Calculated properties

HgPbSTe (R3m)
functional: r2SCAN meta-GGA
calculated density: 6.725 g cm⁻³
avg. NN distance rNN: 2.779 Å
unit-cell parameter a: 4.296 Å
lattice constant c: 26.29 Å
average Pb-site bond length (first coordination sphere): 3.014 Å

BiTaSe₄ (Pnna)
functional: GGA-PBEsol
calculated density: 7.600 g cm⁻³
avg. NN distance rNN: 2.581 Å
unit-cell parameter a: 7.429 Å
unit-cell parameter b: 14.79 Å
lattice constant c: 5.615 Å
average Se-site bond length (first coordination sphere): 2.673 Å

Hf₂SnGeO₈ (Pmmn)
functional: r2SCAN meta-GGA
calculated density: 8.073 g cm⁻³
avg. NN distance rNN: 1.971 Å
unit-cell parameter a: 6.645 Å
unit-cell parameter b: 6.674 Å
lattice constant c: 6.273 Å

BAlPSb (P-4m2)
functional: r2SCAN meta-GGA
calculated density: 4.083 g cm⁻³
avg. NN distance rNN: 2.250 Å
unit-cell parameter a: 3.741 Å
lattice constant c: 11.07 Å
mean bond length between the B site and its 4 nearest neighbours: 2.213 Å

ordered Ta₀.₅Nb₀.₅Fe₂ (P3̄m1)
functional: r2SCAN meta-GGA
calculated density: 10.14 g cm⁻³
avg. NN distance rNN: 2.541 Å
unit-cell parameter a: 4.872 Å
lattice constant c: 7.923 Å
mean bond length between the Nb site and its 16 nearest neighbours: 2.887 Å

Fe₃Co₃Pd₂ (P4mm)
functional: GGA-PBEsol
calculated density: 9.704 g cm⁻³
avg. NN distance rNN: 2.449 Å
unit-cell parameter a: 2.774 Å
lattice constant c: 12.39 Å
average Pd-site bond length (first coordination sphere): 2.731 Å

MoMn₃Te₈ (R3̄m)
functional: rev-vdW-DF2
calculated density: 6.924 g cm⁻³
avg. NN distance rNN: 2.677 Å
unit-cell parameter a: 7.370 Å
lattice constant c: 19.60 Å
mean bond length between the Mo site and its 6 nearest neighbours: 2.728 Å

chalcopyrite magnesium germanium arsenide
functional: r2SCAN meta-GGA
calculated density: 4.156 g cm⁻³
avg. NN distance rNN: 2.482 Å
unit-cell parameter a: 5.959 Å
lattice constant c: 11.11 Å
mean bond length between the Mg site and its 4 nearest neighbours: 2.613 Å

ZnSnSSe (P6₃mc)
functional: r2SCAN+rVV10
calculated density: 4.687 g cm⁻³
avg. NN distance rNN: 2.488 Å
unit-cell parameter a: 3.926 Å
mean bond length between the Zn site and its 3 nearest neighbours: 2.360 Å

Ta₄Pd₃Pt (Fmm2)
functional: r2SCAN meta-GGA
calculated density: 15.89 g cm⁻³
avg. NN distance rNN: 2.793 Å
unit-cell parameter a: 5.586 Å
unit-cell parameter b: 9.259 Å
lattice constant c: 10.01 Å
mean bond length between the Ta site and its 12 nearest neighbours: 2.844 Å

Hf₂Pt₂Se₇Te (P3m1)
functional: rev-vdW-DF2
calculated density: 8.335 g cm⁻³
avg. NN distance rNN: 2.625 Å
unit-cell parameter a: 3.788 Å
lattice constant c: 22.88 Å
mean bond length between the Hf site and its 6 nearest neighbours: 2.687 Å

Hf₅NbCo₄ (P4/mmm)
functional: r2SCAN meta-GGA
calculated density: 12.10 g cm⁻³
avg. NN distance rNN: 2.769 Å
unit-cell parameter a: 3.162 Å
lattice constant c: 16.76 Å
mean bond length between the Nb site and its 8 nearest neighbours: 3.009 Å